MgO (Fm-3m), complex of a Li atom occupying a Mg lattice site and a N atom occupying an O lattice site, charge +3, spin 1/2, about Cs symmetry, nucleus: Mg with 6 O at 2.03 to 2.38 Å, 3.3 Å from the atom with the most spin, mean of 2 alike / r2SCAN on HSE06 geometries (remark: the isotropic part lacks core polarization) / A$_{iso}$(²⁵Mg) -0.42 MHz / ²⁵Mg axial hyperfine parameter b (A∥ = a + 2b) -0.22 MHz